Computed values

Within hybrid DFT (HSE06), CaYCuTeS2 (space group Cmcm) is found to have a computed min. direct gap of 1.29 eV, a computed E_g^SOC of 1.23 eV and a computed spin-orbit-corrected direct band-gap energy of 1.23 eV.